formula, case, method, remark, result
SiH₂N(CH₃)₂* on Si-terminated NiSi₂(111), -, rev-vdW-DF2, -, minimum adsorbate–surface N–Si distance 1.99 Å; shortest Si(adsorbate)–Si(surface) bond length 2.36 Å; length of the C–N bond in the adsorbed state 1.50 Å; length of the N–Si bond in the adsorbed state 1.93 Å; length of the Si–H bond in the adsorbed state 1.50 Å
SiCl₂N(C(CH₃)(NCH(CH₃)₂))(CH(CH₃)₂)(ad) on the (111) face of NiSi ending in a mixed Ni–Si layer, -, rev-vdW-DF2, -, "minimum adsorbate–surface N–Si distance 1.90 Å; minimum adsorbate–surface Si–Ni distance 2.20 Å; longest C-C bond length in the adsorbate 1.54 Å; r_max(C–N), adsorbate-internal bonds 1.50 Å; length of the N–Si bond in the adsorbed state 1.86 Å; r_max(Si–Cl), adsorbate-internal bonds 2.13 Å"
SiH3N(C(CH3)(NCH3))(CH3) adsorbed on Si-terminated MnP-type RhSi(011) (axes b < a < c), -, rev-vdW-DF2, "some starts fell apart, so it may be short-lived", "minimum adsorbate–surface N–Si distance 1.92 Å; minimum adsorbate–surface H–Rh distance 1.96 Å; r_max(C–N), adsorbate-internal bonds 1.47 Å; length of the C–C bond in the adsorbed state 1.50 Å; length of the N–Si bond in the adsorbed state 1.80 Å; r_max(Si–H), adsorbate-internal bonds 1.52 Å"
"atomic N adsorbed on dried amorphous SiO2, with strained, exposed Si and 1.4 free OH per nm²", 0.69/nm² coverage, r2SCAN+rVV10, "one small patch, and a learned potential made the glass; the surface is metastable, as it has a lower form; a bond of the surface opens", shortest N-Si bond length between adsorbate and surface 1.78 Å; shortest N-O bond length between adsorbate and surface 1.40 Å
N(CH₃)₂* on Si-terminated TaSi₂(10-12), -, rev-vdW-DF2, -, "minimum adsorbate–surface N–Si distance 1.84 Å; minimum adsorbate–surface N–Ta distance 2.35 Å; length of the C–H bond in the adsorbed state 1.10 Å; r_max(C–N), adsorbate-internal bonds 1.49 Å"
NH/C54-TiSi₂(001) adsorption system with a bare substrate, "not dissociated, surface concentration 0.64E14 cm-2", rev-vdW-DF2, "may include a relaxation of the slab itself; the thin slab distorts; the surface is metastable, as it has a lower form", shortest N-Si bond length between adsorbate and surface 1.84 Å
CH₃N* on Si-terminated NbSi₂(10-12), -, rev-vdW-DF2, -, minimum adsorbate–surface N–Si distance 1.80 Å; minimum adsorbate–surface N–Nb distance 2.31 Å; length of the C–H bond in the adsorbed state 1.10 Å; length of the C–N bond in the adsorbed state 1.49 Å
SiF3N(CH3)2 adsorbed on Si-terminated IrSi(011) (axes b < a < c), -, rev-vdW-DF2, -, "minimum adsorbate–surface N–Si distance 2.08 Å; r_max(C–N), adsorbate-internal bonds 1.51 Å; length of the N–Si bond in the adsorbed state 1.78 Å; r_max(Si–F), adsorbate-internal bonds 1.59 Å"